Computed values

With LDA, we obtain for a neutral oxygen-site vacancy (site 2 of 2) in tetragonal YScAs2O8 (space group I-4m2, #119) (relative to the pure elements, supercell of 48 atoms) (remark: doubtful: it includes the strain energy of another functional's geometry) an energy of formation of 2.7 eV.
With PBEsol, we obtain for a neutral fluorine-site vacancy in monoclinic Cs2TaF2Br4 (space group C2/m, #12) (relative to the pure elements, supercell of 36 atoms) an energy of formation of 5.8 eV.
Calculations on a (11-20)-oriented surface of trigonal GaAlNP (space group P3m1, #156) (7.0 Å thick) with PBEsol+D3(BJ) (remark: doubtful: it includes the strain energy of another functional's geometry) yield a surface energy γ of 0.9 J/m².
With r2SCAN, we obtain for a neutral Hf vacancy in Hf2TaNbC4 (space group I4/mmm) (32-atom cell) an average nearest-neighbor outward relaxation at the defect site of 0.032 Å and a largest atomic shift in the host crystal of 0.101 Å.